Compound & Space group & Case & Method & Remark & Height of the highest saddle point above the substitutional configuration of the diffusing atom [eV] \\
\hline
tantalum & Im3̄m & interstitial palladium (Pdᵢ) diffusion & r2SCAN & this method missed its lab check & 4.19 \\